Computed values

Within HSE06 hybrid DFT, the Ar interstitial in rhombohedral NbLiO<sub>3</sub> (space group R3c) (remark: the guest may have taken a host atom's site; this charge state isn't settled) is found to have a distance from the Ar atom to its nearest neighbour, O (charge -1) of 2.41 Å.